Calculations on tetragonal SrPdAgSb₂ [P4/nmm] with DFT (r2SCAN) yield a color coordinate L* of 60, a color coordinate a* of 10, a b* value of -10 and a CIELAB chroma of 14.

Calculations on Pd2AgAu3 [P4/mmm] with DFT (r2SCAN) yield a color coordinate L* of 81, a color coordinate a* of 2, a b* value of 5 and a CIELAB chroma of 5.